When CaAgF3 (No. 65) is calculated with HSE06, the computed band gap is 3.6 eV. When cubic perovskite cesium calcium fluoride is calculated with r2SCAN + spin-orbit coupling, the valence split off energy is 0.031 eV, the valence spin splitting is 0.00 meV, the valence spin splitting coefficient α is 0.00 eV Å, the conduction spin splitting is 0.00 meV and the conduction spin splitting coefficient α is 0.00 eV Å. When (H3O)CdCl3 (No. 62) is calculated with r2SCAN + spin-orbit coupling, the r2SCAN gap with the coupling is 4.18 eV. We ran r2SCAN+rVV10 on C6H8CuN10O2 (No. 14) and found that its electron mass within layers is 12 m_e, its electron density of states mass is 6.0 m_e, its effective density of conduction states at 300 K is 3.7e+20 per cm³, its distance to the next conduction band of its spin is 0.00 eV, its distance to the conduction bottom of the other spin is 2.05 eV and its hole mass is 5.9 m_e. When SmCoGe (No. 62) is calculated with r2SCAN, the largest spin moment within a sphere without 4f moments is 1.45 μB, the mean spin splitting in the top 1 eV of filled states is 0.042 eV, the mean spin splitting in the bottom 1 eV of empty states is 0.065 eV, the largest spin polarisation of a current is 31 % and the best other order less best altermagnet is 11 meV per magnetic atom. When Ba2P2TeO9 (P-1) is calculated with r2SCAN shifted to the HSE06 gap, the onset of direct absorption at 1 per μm is 5.31 eV, the computed onset above band gap is 0.15 eV, the onset of direct absorption at 10 per μm is 5.91 eV, the direct absorption at 589 nm is 0.00 per μm and the efficiency of an ideal solar cell 0.5 μm thick by direct absorption is 0.0 %. We ran r2SCAN+U on low-temperature clinopyroxene LiVSi2O6 and found that its elastic constant (C46) is 14.6 GPa. When Ca3Ni4Ga2 (No. 12) is calculated with r2SCAN, the elastic constant (C46) is 9.2 GPa. When V2S3 (P21/c) is calculated with r2SCAN, the elastic constant (C44) is 50.3 GPa, the elastic constant (C55) is 53.6 GPa, the elastic constant (C66) is 50.0 GPa, the elastic constant (C15) is -1.7 GPa, the elastic constant (C25) is -2.0 GPa and the elastic constant (C35) is 1.0 GPa. When Cu2F3 (No. 2) is calculated with r2SCAN+U, the nearest neighbours (Cu–F) is 1.89 Å. We ran r2SCAN on Zr3Ni (No. 123) and found that its reflectance (450 nm) is 52 %, its reflectance (550 nm) is 62 %, its reflectance (633 nm) is 66 % and its reflectance (650 nm) is 66 %. When Hf3RhC (No. 63) is calculated with r2SCAN, the elastic constant (C44) is 38.6 GPa, the elastic constant (C55) is 86.3 GPa and the elastic constant (C66) is 91.5 GPa. When Ca3Y3MgSe8 (No. 166) is calculated with r2SCAN+rVV10, the electrons per atom (filled shells, Y 4d) is 1.9, the electrons per atom (filled shells, Se 4p) is 5.0 and the band centre from the Fermi level (filled shells, Se 4p) is -4.06 eV. When Pd4BBi (No. 15) is calculated with r2SCAN, the unscreened plasma energy of free electrons is 4.36 eV, the least unscreened plasma energy over polarisations is 3.85 eV, the plasmonic quality −ε1/ε2 at 633 nm is 0.31, the sunlight absorbed by an opaque piece is 37 %, the daylight through a 10 nm film is 27 % and the width of hyperbolic range is 0.00 eV. We ran r2SCAN+U on CoAsO4 (I41md) and found that its elastic constant (C11) is 528 GPa, its elastic constant (C12) is 4.7 GPa, its elastic constant (C13) is 143 GPa, its elastic constant (C33) is 621 GPa, its elastic constant (C44) is 173 GPa and its elastic constant (C66) is 26.0 GPa. We ran r2SCAN shifted to the HSE06 gap on K2SnP2O7 (No. 14) and found that its refractive index at long wavelengths is 1.66, its electronic permittivity is 2.77, its refractive index at 589 nm is 1.69, its birefringence at long wavelengths is 0.025, its birefringence at 589 nm is 0.030 and its Abbe number is 37.